Calculated properties

compound	symmetry	system	functional	result
Mo2Ni3Pt3	R-3m	1 + 1 superlattice	PBEsol+DMFT	largest lasting magnetic moment of any d shell in the paramagnetic regime 0.628 μB; highest instantaneous on-site magnetic moment of the d electrons 1.904 μB; quasiparticle mass enhancement 1/Z 1.414
PdTeSe	P3m1, No. 156	(1+1) SL	PBEsol+DMFT	largest lasting magnetic moment of any d shell in the paramagnetic regime 0.038 μB; highest instantaneous on-site magnetic moment of the d electrons 0.867 μB; quasiparticle mass enhancement 1/Z 1.023
Fe4RbKSe4	P4/nmm	2 + 2 superlattice	PBEsol+DMFT	largest lasting magnetic moment of any d shell in the paramagnetic regime 2.655 μB; highest instantaneous on-site magnetic moment of the d electrons 2.842 μB
YNi2Sb	P6_3/mmc, No. 194	-	PBEsol+DMFT	largest lasting magnetic moment of any d shell in the paramagnetic regime 0.086 μB; highest instantaneous on-site magnetic moment of the d electrons 0.966 μB; quasiparticle mass enhancement 1/Z 1.304